DFT results

formula; case; method; remark; result
melt-quenched amorphous Al50N50; zinc incorporated on the aluminum site (Zn_Al), site-averaged; HSE; "this method failed its lab check in oxides; a learned potential made the glass; the carrier often lies away from the defect"; "charge-state transition level (0/-) referenced to the VBM 0.73 eV; charge-state transition level (0/-) under the CBM 2.79 eV"
melt-quenched amorphous As30Sb20Te50; -; r2SCAN with HSE06's shift; a learned potential made the glass; index of refraction at 1550 nm 4.848